Calculated properties

Q: What does DFT (PBEsol) give for the band of the O-H stretch of OH bonded to Ru and Si (one mode per cell) at the reacting site before the step O-Ru(EtCp)* + N2H4 → O-Ru(NHNH2)* + EtCpH (earlier: Ru(EtCp)(dmpd) binds at O-H and loses dmpd as Hdmpd; dmpd = 2,4-dimethylpentadienyl) on OH-terminated α-cristobalite SiO2(101) with 4.9 single Si-OH groups per nm² (1.6 nm² cell) (remark: such values missed their lab check in r2SCAN+rVV10; another conformer than in r2SCAN+rVV10)?
A: The wave number (harmonic) is 3492 cm⁻¹.